At the DFT-r2SCAN level, Y(OH)S (P21/m) shows a calculated min. direct gap of 3.46 eV.
According to r2SCAN0, Sr3Ga4O9 (Cmm2) has a calculated min. direct gap of 5.39 eV, a theoretical density of 4.97 g/cc and a ΔE vs. competing phases of 9 meV per atom.